DFT results

compound; space group; system; method; remark; WF [eV]
CaLa2P; R-3m; (11-20) surface, 4.0 Å film; HISS+SOC; -; 2.44
trigonal Ag2 Mg1 Sr1 Zn2; No. 164; (11-20) slab, d_slab = 9.0 Å; DFT-PBEsol; -; 3.71
MnFe2CoNi2; P4/mmm; (110) surface, 3.4 Å film; DFT (LDA); -; 4.64
Al1 P3; -; (10-11)-oriented slab, thickness ≈ 10 Å, Ge substituted for the outermost Al; DFT-PBEsol; -; 4.43
Sc6IrSb2; P-62m; (10-10) surface, 6.6 Å film; rMS-RPBEl; -; 3.03
Hf2 Se4 Te2 Ti1; -; V_Te^× center (next to 1 Hf and 2 Ti) in a sheet, supercell size: 27 atoms; DFT-PBEsol; doubtful; 4.92
C1 Se3 Ta3; -; nanosheet; BEEF-vdW; -; 4.91
tetragonal Co4 Fe5 Pd1; No. 83; (110) slab, d_slab = 9.0 Å; DFT-PBEsol; -; 4.19